- tetragonal palladium oxide: DFT (r2SCAN) bulk modulus 181 GPa
- ScZr2HgN (space group P4/mmm): DFT-LDA bulk modulus 157 GPa